First-principles data

Formula, Space group, Functional, Remark, Result
tetragonal FeMnNi4Rh2, #139, DFT (r2SCAN), -, density 9.53 g/cm³; energy above competing phases 30 meV/atom; cohesive energy 4.83 eV/atom; states at Fermi level 0.72 per eV per atom
hexagonal GdS6Sc3, #176, DFT (r2SCAN), the magnetic order is undecided, net moment 0.00 μB/atom
triclinic Ta9Zn2, #2, DFT (r2SCAN), -, volume 17.4 Å³/atom
ThIr2As, Cmcm, DFT (r2SCAN), -, shear modulus 57 GPa; Young's modulus 156 GPa